crystal, space group, system, functional, remark, result
cubic tantalum(IV) carbide, No. 225, (111) CTB centred on a cation layer, LDA on r²SCAN geometries, not checked against measurements, planar fault energy 197 mJ/m²
α-aluminium oxide, No. 167, "complex of a vacant Al site and a Si-on-Al substitution (VAl–SiAl), ground-state structure at each charge state q", DD-r²SCAN, not checked against measurements, "algebraically smallest eigenvalue of Pij, the elastic dipole tensor, in the -2 charge state with EF at the valence-band edge (positive if the crystal expands) -3.5 eV; P2 (principal elastic dipole components ordered P1 ≤ P2 ≤ P3, positive = expansive), q = -2, EF = E_VBM 3.2 eV; P_max(q = -2, EF = E_VBM), largest eigenvalue of the elastic dipole tensor (positive = expansion) 3.2 eV"
reaction N2* → 2 N* on Si-terminated hexagonal MoSi2(10-11), -, -, optB88-vdW//rev-vdW-DF2, not checked against measurements; the surface itself rearranges, reaction energy with each species adsorbed separately -0.99 eV
am-Ga₂O₃, -, "O atom (neighbours Ga at 1.82 Å (which has 4 O), Ga at 1.89 Å (4 O), Ga at 2.11 Å (5 O); 2.31 Å from the defect) at an O vacancy (charge +2; the missing O was bonded to 4 Ga; nearest metals Ga at 2.1 Å, Ga at 2.2 Å, Ga at 2.3 Å, Ga at 2.4 Å and Ga at 3.3 Å)", DFT (r2SCAN), "not checked against measurements; a learned potential made the glass; without the cell's charged background, about 0.2 eV higher per unit of positive charge; with the core hole its sign may differ", "initial-state O 1s core-level shift (CLS) from the mean O binding energy in the defect-free film 0.58 eV; ΔEB(O 1s, initial state) with respect to the same site in the defect-free cell 0.73 eV"